Simulation summary

crystal  symmetry  theory  cell volume per atom [Å^3/atom]
Lu2HgF8  Cm, No. 8  r²SCAN  12.4
BaSrLaI7  C2/m, No. 12  r2SCAN+rVV10  73.2
Th2Co15Cu2  R-3m, No. 166  r²SCAN  13.2
B3O4F  Pnma, No. 62  r²SCAN  11.8
Th3PaO8  R-3m, No. 166  HSE  14.3
BaRu2O6  P63/mcm, No. 193  r²SCAN  14.9
Li3MnF5  P21, No. 4  GGA-PBE  11.9
FeNi4Al3  Im-3m, No. 229  GGA-PBE  11.9